Mg3 O8 Sb2 in R-3m, rhombohedral by LDA (remark: doubtful: it includes the strain energy of another functional's geometry) → formation energy -2.26 eV per atom
lutetium scandium tin oxide (LuSc2Sn3O6) in C2/m, monoclinic by HSE06 → formation energy -2.49 eV per atom
Cd1 K2 S1 Te2 Zn1 in Cm, monoclinic by PBEsol → formation energy -0.78 eV per atom
Ga2SeS4 in C2/m by LDA → formation energy -0.52 eV per atom
Al1 Ce1 La1 O6 Ti1 in R3, rhombohedral by LDA (remark: doubtful: it includes the strain energy of another functional's geometry) → formation energy -3.61 eV per atom
C2 Hf1 Si1 Ta2 in I4mm, tetragonal by HSE06 → formation energy -0.39 eV per atom
tantalum hafnium carbide (Ta3HfC4) in Pmmm, orthorhombic by PBEsol → formation energy -0.78 eV per atom
rubidium lead iridium hydride (RbPbIrH6) in P3m1, trigonal by PBEsol → formation energy -0.18 eV per atom
lanthanum sulfide (LaS2) in Immm, orthorhombic by PBEsol → formation energy -1.87 eV per atom [expt.: LaS2 (phase not stated): formation enthalpy -148.3 kcal/mol (298 K)]
As1 Nb1 Sb3 Ta3 in Cm, monoclinic by MS1 (remark: doubtful: it includes the strain energy of another functional's geometry) → formation energy -0.17 eV per atom
Be1 Cu2 Ge1 Te4 in I-42m, tetragonal by PBEsol → formation energy -0.11 eV per atom
kesterite Ag2ZnSnTe4 by r2SCAN+SOC → formation energy -0.27 eV per atom
PbGe2SeTe2 in P3m1 by optB86b-vdW (remark: doubtful: it includes the strain energy of another functional's geometry) → formation energy -0.23 eV per atom
Mg-Pd-Ga compound MgPdGa in I4mm, tetragonal by MACE-MPA-0 (machine-learned potential) → formation energy -0.57 eV per atom
potassium aluminum silicide (KAlSi) in P-6m2, hexagonal by GAM → formation energy 0.42 eV per atom
CdSnBr6 in R-3 by r2SCAN+rVV10 → formation energy -1.03 eV per atom